Calculated properties

* La3Pd2AgIn3 (space group P-62m): r2SCAN worst-axis resistivity scaling figure of merit ρ_0 × λ 45.7 ×10⁻¹⁶ Ω m²
* Zr5Zn4Al (space group P4/mmm): r2SCAN unscreened plasma energy of the conduction electrons 2.69 eV, smallest principal Drude plasma energy ħω_p 1.86 eV, energy of the lowest-lying plasmon 15.45 eV, solar energy absorption of an opaque layer 45 %, light transmittance τ_v of a 10 nm layer 18 %, hyperbolic window width 0.00 eV
* BaZrH2Cl8 (space group P-1): HSE06 theoretical smallest direct gap 4.66 eV, theoretical band gap with SOC 4.60 eV
* Zn3ScAlO6 (space group R3m): r2SCAN mean Bader basin volume V_Bader of Zn 10.2 Å3, mean Bader basin volume V_Bader of Sc 8.4 Å3, mean Bader basin volume V_Bader of Al 3.5 Å3, mean Bader basin volume V_Bader of O 13.4 Å3
* Hg2SeBrCl (space group C2/m): r2SCAN+rVV10 shortest Hg–Cl distance 2.38 Å, shortest Hg–Se distance 2.46 Å, shortest Hg–Br distance 2.65 Å
* LiYPt2Ga2 (space group P-3m1): r2SCAN unscreened plasma energy of the conduction electrons 6.00 eV, smallest principal Drude plasma energy ħω_p 5.29 eV, energy of the lowest-lying plasmon 6.89 eV, quasi-static Q_LSPR (−ε_1/ε_2) at 633 nm 0.40, solar energy absorption of an opaque layer 33 %, light transmittance τ_v of a 10 nm layer 35 %
* K2MnBr4 (space group P21/m): r2SCAN+U+rVV10 b-axis hole mass m_h,b 1.3 m_e, effective mass of holes normal to the (100) plane 19 m_e, effective hole mass along the crystallographic c axis 22 m_e
* Ta3Mn7FeAl (space group P3m1): r2SCAN absolute local spin moment on Fe including SOC 1.93 μ_B